First-principles data

According to ωB97X-D3(BJ), the transition state of the gas-phase abstraction Ir(acac)(CO)2 + O → Ir(CH3C(O)CHC(CH2)O)(CO)2 + OH (triplet path, step 1 of 2; acac: acetylacetonate) has a length of the C–H bond that is cleaved in the reaction of 1.28 Å, a bond order (Mayer) of the C–H bond broken on going from reactants to products of 0.58, an O-H bond distance (bond that forms during the reaction) of 1.24 Å and a Mayer bond order of the O–H bond formed in the reaction of 0.47.
At the r2SCAN+rVV10 on rev-vdW-DF2 geometries level, an ordered monolayer of the alcohol C8H18O (R-OH → RO* + H*, R = octyl, H* on a surface anion) on adsorbate-free rutile-type GeO2(110) (1-molecule cell, 2.8 molecules/nm²) (remark: this kind of calculation missed its lab check; sensitive to the slab's thickness; such changes were mostly too negative) shows a WF shift vs. uncoated substrate (flat-band vacuum-level step) of -1.69 eV.